Computed values

Within GGA-PBE, L12 Fe3Ni [Pm-3m] (at 3 GPa) is found to have a N(E) within ~0.2 eV of E_F of 1.134 states/eV per atom, a mean Fermi speed of 2.708 10⁵ m/s and a largest on-site spin moment of 2.615 Bohr magnetons. Within GGA-PBEsol, Ge2ZrSiO6 [Pmm2] is found to have a calculated direct gap E_g,dir of 2.251 eV. Within MS2, hexagonal Zr4Al3C6 [No. 194] is found to have a calculated band gap of 0.00 eV. Within r²SCAN, orthorhombic Si3Ge2Sn [No. 44] is found to have a d_max from Sn to its first coordination shell of 2.591 angstrom. Within GGA-PBE, Sc2PbZrO6 [Pmn21] (+3% uniaxial strain along [100]) is found to have a direction-averaged hole mass m_h (harmonic mean) of 2.215 m_0, an E_strained − E_unstrained of 4.882 meV atom⁻¹ and a σ (uniaxial, tension positive) of 4.197 GPa. Within LDA, GaB3N2P2 [P3m1] is found to have an electron band mass of 0.33 m_0. Within r²SCAN, Bi2O2Te [I4/mmm] (remark: doubtful: the gap is so narrow that the bands may be crossed or inverted) is found to have a calculated band gap of 0.14 eV. Within PBE+D3(BJ), orthorhombic InVAs2Cl2 [No. 38] is found to have a calculated density of 4.274 g/cm³, a mean nearest-neighbor separation of 2.468 angstrom, a lattice constant a of 4.732 angstrom, a lattice parameter b of 3.441 angstrom, a length of lattice vector c of 18.44 angstrom and an average As-site bond length (first coordination sphere) of 2.574 angstrom. trigonal CdHgTe2 [No. 156] was studied in mBJ, where its calculated band gap equals 0.61 eV. Experimentally, unstrained CdS (wurtzite, zincblende) has a hole mass of 0.8 m_e (300 K). Within GLLB-SC, hexagonal CdS [No. 186] (+0.5% (10-10) biaxial strain) is found to have a direction-averaged hole mass m_h (harmonic mean) of 0.410 m_0. rhombohedral AlBiFe2O6 [No. 146] (using the TiBiFe2O6 cell parameters) was studied in PBE+U, where its largest on-site spin moment equals 4.121 Bohr magnetons. orthorhombic HfTi2VS8 [No. 47] was studied in GGA-PBE, where its largest on-site spin moment equals 0.984 Bohr magnetons. rhombohedral ZnCdW2O6 [No. 155] (-3% (0001) biaxial strain) was studied in GGA-PBEsol, where its lattice constant a equals 5.368 angstrom, its length of lattice vector c equals 13.38 angstrom, its calculated density equals 9.569 g/cm³, its mean nearest-neighbor separation equals 2.001 angstrom, its shortest Zn nearest-neighbour distance equals 1.998 angstrom and its d_max from Zn to its first coordination shell equals 1.998 angstrom. Within MS2, an ultrathin sheet of ZrS2 is found to have a VBM depth below vacuum of 6.77 eV. monoclinic Mg6As2BiSb [No. 5] was studied in SevenNet-l3i5 (machine-learned potential), where its energy relative to the Fmm2 ordering equals -1.021 meV atom⁻¹. Within r²SCAN, cubic SiIn [No. 221] (remark: doubtful: it includes the strain energy of another functional's geometry) is found to have a relative energy E_rel (reference: I-4m2 structure) of 144.4 meV atom⁻¹. Within GGA-PBE, orthorhombic Mg4MnPt [No. 21] is found to have a ΔH_f of -0.24 eV atom⁻¹. monoclinic Sc4InAlN6 [No. 8] was studied in PET-OMAD-S (machine-learned potential), where its shear modulus (VRH average) equals 129.5 GPa and its Hill Young's modulus E_H equals 320.7 GPa. As measured, unstrained GaSb (F-43m) has a density of 5.6137 g/cm³ (single crystal, 298 K). zincblende GaSb (ε_[001] = +1.6%, uniaxial) was studied in GGA-PBEsol, where its calculated density equals 5.533 g/cm³, its mean nearest-neighbor separation equals 2.653 angstrom, its shortest Ga nearest-neighbour distance equals 2.653 angstrom, its d_max from Ga to its first coordination shell equals 2.653 angstrom and its mean transverse normal strain equals -0.439 %. Within PET-OMat-S (machine-learned potential), triclinic Ga4PAsSb2 [No. 1] is found to have a ΔH_f of -0.22 eV atom⁻¹. Within r²SCAN, Ta3CrO8 [Immm] is found to have a N(E) within ~0.4 eV of E_F of 0.346 states/eV per atom, an electron spin polarization in an energy window around E_F of -3.84 % and a largest on-site spin moment of 3.053 Bohr magnetons. Within HSE06@PBE, trigonal InGa2Al3N6 [No. 156] is found to have a calculated direct gap E_g,dir of 2.238 eV. orthorhombic CdZn3O4 [No. 38] was studied in GGA-PBE, where its bulk modulus K equals 116 GPa. Within GGA-PBE, rhombohedral NaYF4 [No. 166] (remark: doubtful) is found to have a direction-averaged hole mass m_h (harmonic mean) of 2.265 m_0.